First-principles data

LAK gives D019 MoRh<sub>3</sub> (r2SCAN-optimized geometry) a G/A (ballistic) across (0001) of 0.867 ×10¹⁵ S/m², a G/A (ballistic) across (10-10) of 0.748 ×10¹⁵ S/m², a G/A (ballistic) across (11-20) of 0.752 ×10¹⁵ S/m² and a G/A (ballistic) across (10-11) of 0.885 ×10¹⁵ S/m². HSE06 gives delafossite palladium cobaltate (r2SCAN-optimized geometry) a G/A (ballistic) across (0001) of 0.0328 ×10¹⁵ S/m², a G/A (ballistic) across (10-10) of 0.384 ×10¹⁵ S/m², a G/A (ballistic) across (11-20) of 0.414 ×10¹⁵ S/m² and a G/A (ballistic) across (10-11) of 0.381 ×10¹⁵ S/m². HSE06 gives epsilon-Cu<sub>3</sub>Sn [Pmmn] (r2SCAN cell and atomic positions, with b > c > a) a G/A (ballistic) across (001) of 0.713 ×10¹⁵ S/m², a G/A (ballistic) across (100) of 0.734 ×10¹⁵ S/m², a G/A (ballistic) across (010) of 0.776 ×10¹⁵ S/m², a G/A (ballistic) across (110) of 0.778 ×10¹⁵ S/m², a G/A (ballistic) across (101) of 0.765 ×10¹⁵ S/m² and a G/A (ballistic) across (011) of 0.738 ×10¹⁵ S/m². HSE06 predicts that Rb<sub>5</sub>Cd<sub>2</sub>Tl<sub>11</sub> intermetallic [Amm2] (r2SCAN cell and atomic positions, with b > c > a) (remark: it may really have a gap in this method) has a G/A (ballistic) across (111) of 0.201 ×10¹⁵ S/m². HSE06 predicts that C15 LaNi<sub>2</sub> [Fd-3m] (r2SCAN-optimized geometry) has a G/A (ballistic) across (001) of 0.433 ×10¹⁵ S/m², a G/A (ballistic) across (110) of 0.480 ×10¹⁵ S/m² and a G/A (ballistic) across (111) of 0.499 ×10¹⁵ S/m². r2SCAN gives Y3Ni7B2 [P63/mmc] (r2SCAN structure) a G/A (ballistic) across (0001) of 0.398 ×10¹⁵ S/m², a G/A (ballistic) across (10-10) of 0.360 ×10¹⁵ S/m², a G/A (ballistic) across (11-20) of 0.362 ×10¹⁵ S/m² and a G/A (ballistic) across (10-11) of 0.374 ×10¹⁵ S/m². r²SCAN + spin-orbit coupling gives Ti<sub>2</sub>Rh intermetallic [I4/mmm] (remark: not checked against measurements) a G/A (ballistic) across (001) of 0.402 ×10¹⁵ S/m², a G/A (ballistic) across (100) of 0.583 ×10¹⁵ S/m², a G/A (ballistic) across (110) of 0.507 ×10¹⁵ S/m², a G/A (ballistic) across (101) of 0.563 ×10¹⁵ S/m², a G/A (ballistic) across (111) of 0.510 ×10¹⁵ S/m² and a direction-averaged specific Sharvin conductance of 0.500 ×10¹⁵ S/m². r²SCAN + spin-orbit coupling predicts that KAu<sub>4</sub>Sn<sub>2</sub> intermetallic [I-4c2] (r2SCAN-optimized geometry) has a G/A (ballistic) across (001) of 0.467 ×10¹⁵ S/m², a G/A (ballistic) across (100) of 0.331 ×10¹⁵ S/m², a G/A (ballistic) across (110) of 0.335 ×10¹⁵ S/m², a G/A (ballistic) across (101) of 0.430 ×10¹⁵ S/m² and a G/A (ballistic) across (111) of 0.409 ×10¹⁵ S/m². LAK predicts that SrNiIn4 [Cmcm] (r2SCAN structure, axes a < c < b) has a G/A (ballistic) across (111) of 0.511 ×10¹⁵ S/m². HSE06 gives Ba<sub>3</sub>Hg<sub>10</sub>In intermetallic [Immm] (r2SCAN-optimized geometry with lattice parameters a < b < c) a G/A (ballistic) across (111) of 0.290 ×10¹⁵ S/m². r²SCAN + spin-orbit coupling gives Zr<sub>5</sub>Pb<sub>3</sub>Te (zirconium lead telluride) [P6<sub>3</sub>/mcm] (r2SCAN-optimized geometry) a G/A (ballistic) across (0001) of 0.197 ×10¹⁵ S/m², a G/A (ballistic) across (10-10) of 0.131 ×10¹⁵ S/m², a G/A (ballistic) across (11-20) of 0.132 ×10¹⁵ S/m² and a G/A (ballistic) across (10-11) of 0.176 ×10¹⁵ S/m². r²SCAN + spin-orbit coupling predicts that iridium ditelluride [P-3m1] (r2SCAN-optimized geometry) (remark: without dispersion, so weakly bound layers or chains may lie too far apart) has a G/A (ballistic) across (0001) of 0.364 ×10¹⁵ S/m², a G/A (ballistic) across (10-10) of 0.513 ×10¹⁵ S/m², a G/A (ballistic) across (11-20) of 0.518 ×10¹⁵ S/m² and a G/A (ballistic) across (10-11) of 0.463 ×10¹⁵ S/m². r²SCAN + spin-orbit coupling predicts that YRh<sub>2</sub>Si<sub>2</sub> (yttrium rhodium silicide) [I4/mmm] (r2SCAN-optimized geometry) has a G/A (ballistic) across (001) of 0.584 ×10¹⁵ S/m², a G/A (ballistic) across (100) of 0.421 ×10¹⁵ S/m², a G/A (ballistic) across (110) of 0.410 ×10¹⁵ S/m², a G/A (ballistic) across (101) of 0.445 ×10¹⁵ S/m² and a G/A (ballistic) across (111) of 0.433 ×10¹⁵ S/m². r2SCAN gives ZrCu<sub>2</sub>Cd intermetallic [Fm-3m] (r2SCAN-optimized geometry) a G/A (ballistic) across (001) of 0.450 ×10¹⁵ S/m², a G/A (ballistic) across (110) of 0.473 ×10¹⁵ S/m² and a G/A (ballistic) across (111) of 0.491 ×10¹⁵ S/m². RPBE predicts that CsCl-type LiPb (remark: not checked against measurements; the lattice has imaginary phonons at 295 K in one or more functionals) has a G/A (ballistic) across (001) of 0.735 ×10¹⁵ S/m², a G/A (ballistic) across (110) of 0.848 ×10¹⁵ S/m², a G/A (ballistic) across (111) of 0.927 ×10¹⁵ S/m² and a direction-averaged specific Sharvin conductance of 0.839 ×10¹⁵ S/m². r2SCAN gives Ba<sub>5</sub>Ga<sub>5</sub>Sn intermetallic [P-6m2] (r2SCAN-optimized geometry) a G/A (ballistic) across (0001) of 0.156 ×10¹⁵ S/m², a G/A (ballistic) across (10-10) of 0.189 ×10¹⁵ S/m², a G/A (ballistic) across (11-20) of 0.201 ×10¹⁵ S/m² and a G/A (ballistic) across (10-11) of 0.198 ×10¹⁵ S/m². r²SCAN + spin-orbit coupling predicts that tantalum tetratelluride [P4/mcc] (r2SCAN-optimized geometry) (remark: without dispersion, so weakly bound layers or chains may lie too far apart) has a G/A (ballistic) across (001) of 0.245 ×10¹⁵ S/m², a G/A (ballistic) across (100) of 0.121 ×10¹⁵ S/m², a G/A (ballistic) across (110) of 0.120 ×10¹⁵ S/m², a G/A (ballistic) across (101) of 0.202 ×10¹⁵ S/m² and a G/A (ballistic) across (111) of 0.178 ×10¹⁵ S/m². PBEsol gives Y2Ni2Ga [Immm] (r2SCAN structure, axes a < b < c) a G/A (ballistic) across (111) of 0.557 ×10¹⁵ S/m². LAK predicts that Mg<sub>5</sub>Hg<sub>3</sub> intermetallic [P6<sub>3</sub>/mcm] (r2SCAN-optimized geometry) has a G/A (ballistic) across (0001) of 0.464 ×10¹⁵ S/m², a G/A (ballistic) across (10-10) of 0.416 ×10¹⁵ S/m², a G/A (ballistic) across (11-20) of 0.417 ×10¹⁵ S/m² and a G/A (ballistic) across (10-11) of 0.458 ×10¹⁵ S/m². r2SCAN predicts that Lu6MoSb2 [P-62m] (r2SCAN structure) (remark: without dispersion, so weakly bound layers or chains may lie too far apart) has a G/A (ballistic) across (0001) of 0.0488 ×10¹⁵ S/m², a G/A (ballistic) across (10-10) of 0.0797 ×10¹⁵ S/m², a G/A (ballistic) across (11-20) of 0.0814 ×10¹⁵ S/m² and a G/A (ballistic) across (10-11) of 0.0587 ×10¹⁵ S/m². r²SCAN + spin-orbit coupling predicts that YNi<sub>2</sub>Ge<sub>2</sub> (yttrium nickel germanide) [I4/mmm] (r2SCAN-optimized geometry) has a G/A (ballistic) across (001) of 0.708 ×10¹⁵ S/m², a G/A (ballistic) across (100) of 0.619 ×10¹⁵ S/m², a G/A (ballistic) across (110) of 0.602 ×10¹⁵ S/m², a G/A (ballistic) across (101) of 0.662 ×10¹⁵ S/m² and a G/A (ballistic) across (111) of 0.629 ×10¹⁵ S/m². HSE06 gives Li<sub>2</sub>AgSn<sub>2</sub> intermetallic [I4<sub>1</sub>/amd] (r2SCAN-optimized geometry) a G/A (ballistic) across (001) of 0.261 ×10¹⁵ S/m², a G/A (ballistic) across (100) of 0.368 ×10¹⁵ S/m², a G/A (ballistic) across (110) of 0.348 ×10¹⁵ S/m², a G/A (ballistic) across (101) of 0.368 ×10¹⁵ S/m² and a G/A (ballistic) across (111) of 0.348 ×10¹⁵ S/m². r²SCAN + spin-orbit coupling predicts that Zr5CuBi3 [P63/mcm] (r2SCAN structure) has a G/A (ballistic) across (0001) of 0.440 ×10¹⁵ S/m², a G/A (ballistic) across (10-10) of 0.198 ×10¹⁵ S/m², a G/A (ballistic) across (11-20) of 0.202 ×10¹⁵ S/m² and a G/A (ballistic) across (10-11) of 0.378 ×10¹⁵ S/m². r²SCAN + spin-orbit coupling gives CsCl-type PdIn (remark: not checked against measurements) a G/A (ballistic) across (001) of 0.832 ×10¹⁵ S/m², a G/A (ballistic) across (110) of 0.817 ×10¹⁵ S/m², a G/A (ballistic) across (111) of 0.846 ×10¹⁵ S/m² and a direction-averaged specific Sharvin conductance of 0.828 ×10¹⁵ S/m².